{"formula": "Rb₂SnZn₂Te₄(0 1 0) surface", "sg": "C2/m, No. 12", "case": "6.7 Å slab", "xc": "HISS+SOC", "theoretical E_gap [eV]": 1.74}